Computed values

- Ti<sub>2</sub>SnBa<sub>3</sub>O<sub>9</sub> (P4/mmm): PBE0 calculated band gap 3.9 eV
- Pb<sub>3</sub>Si<sub>5</sub> (Pmm2), (001) in-plane biaxial strain of -2%: DFT-PBEsol calculated band gap 0.0 eV
- TaCr4CN4 (P3m1), on the lattice of TaNb4CN4: revPBE calculated band gap 0.0 eV
- YNaCs<sub>2</sub>Cl<sub>6</sub> (Fm-3m): DFT (LDA) calculated band gap 4.9 eV
- HfSiO<sub>4</sub> (Cmmm), (001) in-plane biaxial strain of -3%: PBE0@PBE calculated band gap 4.7 eV [experiment: unstrained HfSiO4 (amorphous): band gap 6.0 eV]
- SnSiO4 (R-3m): LAK calculated band gap 3.3 eV
- ScYO<sub>3</sub> (P3m1): GW (G0W0 from LDA) calculated band gap 5.7 eV [experiment: ScYO3 (phase not stated): band gap 5.8 eV (film, co-sputtered on Ge)]
- HfSnSSe3, sheet, +1.5% biaxial strain in its plane: DFT-HSE06 calculated band gap 0.2 eV
- PdTe2 (Pa-3), at 3 GPa: LDA (VWN) calculated band gap 0.0 eV [experiment: PdTe2 (C6, P-3m1) at ambient pressure: band gap 0 eV (a metal, no gap)]
- ordered AlP<sub>0.2</sub>As<sub>0.8</sub> (I-4m2): DFT-PBE calculated band gap 1.5 eV
- Pt<sub>5</sub>Se<sub>4</sub> (P2<sub>1</sub>/c): WC calculated band gap 0.0 eV
- WS<sub>2</sub> (P6<sub>3</sub>/mmc): r2SCAN+D3(BJ)-ATM calculated band gap 1.2 eV [experiment: band gap 1.35 eV (2H, bulk)]